Simulation summary

Crystal & Space group & Case & Functional & Remark & Result \\
\hline
(101)-oriented TmCoSn surface & Pnma, orthorhombic & TmSn-terminated, with Tm beneath & DFT (r2SCAN) & - & shift of the outer Sn atoms toward the vacuum, relative to the slab midplane 0.05 Å; shift of the outer Tm atoms toward the vacuum, relative to the slab midplane -0.14 Å \\
CsCdAuS2 & Cmme & (010) surface, ending in half a plane of Cs over S & r2SCAN+rVV10 & - & shift of the outer Cs atoms toward the vacuum, relative to the slab midplane -0.43 Å \\
La3BeAlS7 & P63 & (10-10) surface, ending in half a plane of Al over S & DFT (r2SCAN) & - & shift of the outer Al atoms toward the vacuum, relative to the slab midplane -0.67 Å \\
(102)-oriented chalcopyrite AgGaS2 surface & - & S-terminated, with Ag2Ga2S2 beneath & DFT (r2SCAN) & - & shift of the outer S atoms toward the vacuum, relative to the slab midplane 0.34 Å \\
(011)-oriented K2CdSb(SH)S3 surface & P-1, triclinic & SH-terminated, with K beneath & r2SCAN+rVV10 & - & shift of the outer S atoms toward the vacuum, relative to the slab midplane -0.20 Å; shift of the outer H atoms toward the vacuum, relative to the slab midplane -1.07 Å \\
CuRh(SO4)2 & C2/m & (110) surface, ending in O over S and 3 O & DFT (r2SCAN) & - & shift of the outer O atoms toward the vacuum, relative to the slab midplane -0.05 Å \\
MnSiO3 & P21/c & (010) surface, ending in MnO2 over Mn & r2SCAN+U & - & shift of the outer O atoms toward the vacuum, relative to the slab midplane -0.05 Å; shift of the outer Mn atoms toward the vacuum, relative to the slab midplane -0.22 Å \\
(0001)-oriented GeNb3O6 surface & P6_3/mcm, hexagonal & terminated by half a plane of Ge, with 3 O beneath & DFT (r2SCAN) & - & shift of the outer Ge atoms toward the vacuum, relative to the slab midplane -0.38 Å \\
(10-10)-oriented Hf3IrCu2Al3 surface & P-62m, hexagonal & Hf-terminated, with Cu beneath & DFT (r2SCAN) & - & shift of the outer Hf atoms toward the vacuum, relative to the slab midplane -0.20 Å \\
(0001)-oriented Pd3Tl2S2 surface & R-3m, rhombohedral & terminated by half a plane of Tl, with S beneath & DFT (r2SCAN) & - & shift of the outer Tl atoms toward the vacuum, relative to the slab midplane 0.17 Å \\
(100)-oriented Bi2Al4O9 surface & Pbam, orthorhombic & Bi-terminated, with AlO2 beneath & DFT (r2SCAN) & - & shift of the outer Bi atoms toward the vacuum, relative to the slab midplane -0.07 Å \\
(100)-oriented DyCrO4 surface & I4_1/amd, tetragonal & O-terminated, with DyCrO2 beneath & DFT (r2SCAN) & - & shift of the outer O atoms toward the vacuum, relative to the slab midplane -0.02 Å \\
K2LiAlP2 & Ibam & (010) surface, ending in K over P & DFT (r2SCAN) & The ionisation energy lies outside the usual range, so it may be wrong & shift of the outer K atoms toward the vacuum, relative to the slab midplane 0.00 Å \\
(10-1)-oriented LuTa3O9 surface & P2_1/m, monoclinic & terminated by 2 O, with Lu and O beneath & DFT (r2SCAN) & - & shift of the outer O atoms toward the vacuum, relative to the slab midplane -0.01 Å \\
(001)-oriented C5H4N2O5Pb surface & P2_1/c, monoclinic & terminated by H (out of CHON), with CON (out of CHON), C3O, CO2N, H, PbH2O, PbH2O, H, CO2N, C3O, CHON, CHON and C3O beneath & r2SCAN+rVV10 & - & shift of the outer H atoms toward the vacuum, relative to the slab midplane -0.06 Å \\
LaMg2Ni9 & R-3m & (01-12) surface, ending in 3 Ni over Mg & DFT (r2SCAN) & - & shift of the outer Ni atoms toward the vacuum, relative to the slab midplane -0.12 Å \\
GdNbO4 & I41/a & (001) surface, ending in 2 O over GdNb & DFT (r2SCAN) & - & shift of the outer O atoms toward the vacuum, relative to the slab midplane -0.09 Å \\
(001)-oriented BaPdSn surface & P2_1/c, monoclinic & Pd-terminated, with BaSn beneath & DFT (r2SCAN) & - & shift of the outer Pd atoms toward the vacuum, relative to the slab midplane -0.15 Å \\
(10-10)-oriented PrAgPb surface & P6_3mc, hexagonal & terminated by half a plane of Pr, with AgPb beneath & DFT (r2SCAN) & - & shift of the outer Pr atoms toward the vacuum, relative to the slab midplane -0.45 Å \\
(11-1)-oriented VSbO5 surface & C2/c, monoclinic & terminated by half a plane of Sb, with O beneath & DFT (r2SCAN) & - & shift of the outer Sb atoms toward the vacuum, relative to the slab midplane -0.02 Å \\
(001)-oriented V2P4S13 surface & P-1, triclinic & S-terminated, with S beneath & r2SCAN+rVV10 & - & shift of the outer S atoms toward the vacuum, relative to the slab midplane -0.57 Å \\
Sr2MgTeO6 & C2/m & (20-1) surface, ending in half a plane of Mg over SrO2 & DFT (r2SCAN) & - & shift of the outer Mg atoms toward the vacuum, relative to the slab midplane -0.49 Å \\
(100)-oriented Sr3P4 surface & Fdd2, orthorhombic & P-terminated, with P and 3 Sr beneath & r2SCAN+rVV10 & - & shift of the outer P atoms toward the vacuum, relative to the slab midplane -1.61 Å \\
(001)-oriented K3NpO4(OH)2·2H2O surface & P2_1/c, monoclinic & O2H-terminated, with H beneath & DFT (r2SCAN) & - & shift of the outer O atoms toward the vacuum, relative to the slab midplane -0.04 Å; shift of the outer H atoms toward the vacuum, relative to the slab midplane 0.07 Å \\
(001)-oriented SrSc2S4 surface & Pnma, orthorhombic & S-terminated, with Sr beneath & DFT (r2SCAN) & - & shift of the outer S atoms toward the vacuum, relative to the slab midplane -0.02 Å \\
(010)-oriented ErNiSi3 surface & Cmmm, orthorhombic & terminated by 2 Si, with Ni beneath & DFT (r2SCAN) & - & shift of the outer Si atoms toward the vacuum, relative to the slab midplane 0.22 Å \\
(001)-oriented Li4Ca2MgSi2N6 surface & C2/m, monoclinic & Li2Si-terminated, with N beneath & DFT (r2SCAN) & - & shift of the outer Si atoms toward the vacuum, relative to the slab midplane -0.24 Å; shift of the outer Li atoms toward the vacuum, relative to the slab midplane 0.14 Å \\
(101)-oriented Ti2Cu3 surface & P4/nmm, tetragonal & terminated by half a plane of Cu, with TiCu beneath & DFT (r2SCAN) & - & shift of the outer Cu atoms toward the vacuum, relative to the slab midplane -0.13 Å \\
BaRh2B2 & I4/mmm & (001) surface, ending in half a plane of Ba over B & DFT (r2SCAN) & - & shift of the outer Ba atoms toward the vacuum, relative to the slab midplane -0.28 Å \\
YPd5As & P4/mmm & (100) surface, ending in half a plane of YPd2 over Pd3As & DFT (r2SCAN) & - & shift of the outer Y atoms toward the vacuum, relative to the slab midplane -0.05 Å; shift of the outer Pd atoms toward the vacuum, relative to the slab midplane -0.16 Å \\
(10-10)-oriented ZrPtGa surface & P-62c, hexagonal & Zr-terminated, with Zr and 2 Pt beneath & DFT (r2SCAN) & - & shift of the outer Zr atoms toward the vacuum, relative to the slab midplane -0.29 Å \\
(101)-oriented Zr8Si surface & I4/mmm, tetragonal & terminated by half a plane of Zr2Si, with 3 Zr beneath & DFT (r2SCAN) & - & shift of the outer Zr atoms toward the vacuum, relative to the slab midplane -0.20 Å; shift of the outer Si atoms toward the vacuum, relative to the slab midplane -0.33 Å \\